Calculated properties

According to rVV10, C substituting for As (3-fold site) in As2Se3 (C2/m) (1 in 12) has a theoretical max. energy gap near E_F of 0.392 eV and a theoretical electronic gap between occupied and empty levels of 0.000 eV. In experiments on undoped As2Se3 (amorphous), the optical gap is 1.75 eV (approximate).